{"formula": "PtSn2S5Se", "case": "neutral sulfur vacancy defect (site 3 of 5) in a sheet, 27-site supercell, all Δμ = 0 relative to the elemental phases", "xc": "HSE06", "formation energy [eV]": 1.71}
{"formula": "Ni3Ti-type Pt3Ti", "case": "tungsten replacing titanium (site 1 of 2), on 1 of 8 sublattice sites", "xc": "r²SCAN+SOC", "remark": "doubtful: it includes the strain energy of another functional's geometry", "substitution energy [eV]": 2.95}